amorphous InGaZnO4 of low density (5.53 g/cm³), O atom (bonded to 2 In and 1 Ga; to 1 In, 1 Ga and 1 Zn without the defect; 2.53 Å from the defect) at an O vacancy holding one H (charge +1; as H on metal; the missing O was bonded to 2 In and 1 Zn; nearest metals In at 1.9 Å, In at 2.0 Å, In at 3.2 Å, Zn at 3.4 Å and In at 3.4 Å)
functional: r2SCAN meta-GGA
remark: such values missed their lab check; a learned potential made the glass; includes a lasting rearrangement of the glass
¹⁷O QCC (C_Q): 5.75 MHz
quadrupole asymmetry parameter η: 0.35